First-principles data

At the HSEsol level, a 2D sheet of Al₂Ga₄Se₃S₃ (remark: doubtful: it includes the strain energy of another functional's geometry) shows an E_mix (reference: Ga₂SeS and Al₂SeS sheets of the same type) of 1.050 meV atom⁻¹.
At the PBEsol level, the (110) surface of CrRu2Si (Fm-3m) (4.1 Å film) (remark: not the ground state) shows a workfunction of 4.75 eV.
At the HSE06@PBE level, the 4H-ZnS(101̄0) surface (P6₃mc) (16.7 Å film) shows an electron affinity of 3.69 eV. When ZnS (zincblende, F-43m) is measured, the electron affinity is 3.9 eV.
At the r2SCAN+rVV10 level, a 2D sheet of ZrSnS₄ (P2/m) (1 layer) shows an ionization potential of 6.91 eV.
According to PBEsol, the (110) surface of B2 CoFe (Pm-3m) (11.9 Å film) has a density of states within about 0.2 eV of the Fermi energy of 0.663 states/eV per atom and a maximum spin magnetic moment on a single atom of 2.831 μ_B.
According to PBE, Zn substituting for Si (next to 2 Si, 2 Ti and 3 Zr) in Zr2TiPtSi4 (Pm) (6.25% Zn) has a unit-cell edge length a of 5.093 Å, a lattice parameter b of 3.775 Å, a length of lattice vector c of 6.963 Å, an average nearest-neighbor distance at the 7-coordinate dopant site of 2.731 Å and a per-atom volume change ΔV/V0 of -0.871 %.
At the PW91 level, the ZnSnAsSb(112̄0) surface (R3m) (8.5 Å film) shows a computed VBM–CBM gap of 0.30 eV.
According to HSE06@PBE, ordered Mg₀.₂₅Zn₀.₇₅Sn₀.₅Ge₀.₅N₂ (P1) has a computed VBM–CBM gap of 2.13 eV.
At the PET-OMat-S+D3(BJ) (machine-learned potential) level, a 2D sheet of ordered In₀.₅Ga₀.₅Se₀.₅Te₀.₅ (R3m) (2 layers) shows a cleavage energy Ecl of 0.33 J m⁻².
At the r²SCAN level, BaFeNiAl₉ (P6̄m2) shows a density of states within about 0.4 eV of the Fermi energy of 0.228 states/eV per atom.
At the r2SCAN0 level, a neutral O vacancy (4-fold site) in Cs₃ScV₂O₈ (P3̄m1) (28-atom cell) shows a computed largest Eg near the Fermi energy of 2.778 eV and a computed energy gap between occupied and unoccupied states of 2.389 eV.
At the MACE-MPA-0+D3(BJ) (machine-learned potential) level, CaCu₂O₂ (I4₁/amd) shows a formation energy per atom of -1.52 eV atom⁻¹.
According to LDA, a 2D sheet of CdCl2-type NiCl₂ (R3̄m) (1 layer) has a cleavage energy Ecl of 0.15 J m⁻².
At the PBE level, a neutral Ge vacancy in ordered Pt₂Ge₀.₅Si₀.₅ (C2/m) (24-atom cell) shows a density of states within about 0.4 eV of the Fermi energy of 0.327 states/eV per atom.
At the PBE level, a substitutional Mg impurity at the Na site in Suzuki-type Na₆MnCl₈ (8.33% Mg) shows a unit-cell edge length a of 11.25 Å, an average nearest-neighbor distance at the 6-coordinate dopant site of 2.579 Å and a per-atom volume change ΔV/V0 of -1.960 %.
According to PET-OMat-S+D3(BJ) (machine-learned potential), ordered AsSbSe₀.₅Te₂.₅ (Pm) has a formation energy per atom of -0.07 eV atom⁻¹.
At the MACE-MPA-0 (machine-learned potential) level, the Sc₂AlN₃(100) surface (C2/m) (4.6 Å film) shows a surface energy per unit area of 2.50 J m⁻².
According to PBEsol, ordered Sn₀.₅Ge₀.₂₅Si₀.₂₅O₂ (C2/m) has an atomic volume of 10.6 Å3/atom.
According to PBEsol, the Hf₄CN₂(100) surface (I4̄m2) (9.0 Å film) has a surface energy per unit area of 1.76 J m⁻².
According to rev-vdW-DF2, a 2D sheet of GeO (P4/nmm) (2 layers) has a computed lowest direct band-gap energy E_dir of 1.572 eV.
According to r²SCAN, the γ-AlH₃(100) surface (8.1 Å film) has an electron affinity of 2.66 eV.
At the PBE level, the Ta₂CS(112̄0) surface (R3̄m) (11.3 Å film) shows a density of states within about 0.2 eV of the Fermi energy of 0.489 states/eV per atom.
According to EAM (force field), L10 PdAu (P4/mmm) has a VRH shear modulus G of 37.72 GPa, a polycrystalline Young's modulus (Hill) of 105.7 GPa, a mixing enthalpy (reference states: Pd and Au, both in space group Fm3̄m) of -38.91 meV atom⁻¹, a Hill-averaged Poisson ratio of 0.401, an isotropic aggregate VP of 3.782 km s⁻¹ and a polycrystalline shear wave velocity of 1.540 km s⁻¹.
At the PW91 level, a substitutional In impurity at the Sn site (site 3 of 3) in AuCu₅Sn₆ (P3̄m1) (16.7% In) shows a density of states within about 0.4 eV of the Fermi energy of 0.361 states/eV per atom.